Task: estimate the HSE06 at r²SCAN's lattice result for a S atom occupying an O lattice site adjacent to an Al atom occupying a Si lattice site in alpha-quartz silica (space group No. 154) (C1 geometry, q = 0).
Answer: interatomic distance d_Al–O from the defect Al, averaged over 3 adjacent O atoms 1.700 Å